DFT results

Formula  Space group  Case  Method  Remark  Substitution energy [eV]
IrO2  P42/mnm  Li substituting for Ir, 1 in 8  BLYP  doubtful: it includes the strain energy of another functional's geometry  -1.63
Y2CS  P63/mmc  As substituting for C, 1 in 8  HSE06  doubtful: it includes the strain energy of another functional's geometry  -1.52